Calculations on F at an interstitial site in amorphous InGaZnO<sub>4</sub> formed by cooling at 270 K/ps (E<sub>F</sub> = E<sub>CBM</sub>, μ = ½E(F<sub>2</sub>)) with r²SCAN (remark: a learned potential made the glass; not checked against measurements) yield a standard deviation of the formation energy over sites, charge state -1 of 0.24 eV.

Calculations on Se<sub>O</sub> in α-quartz silicon(IV) oxide [P3<sub>2</sub>21] (total magnetic moment 1 μB for q = -1 and 0 μB for q = -2, metastable configuration at q = -2) with HISS (remark: one charge is never the lowest (negative U); it has rearranged away from the named sites; such values missed their lab check) yield a structural relaxation energy of the q = -1 state from the atomic positions of the q = -2 state of 3.24 eV and a structural relaxation energy of the q = -2 state from the atomic positions of the q = -1 state of 1.96 eV.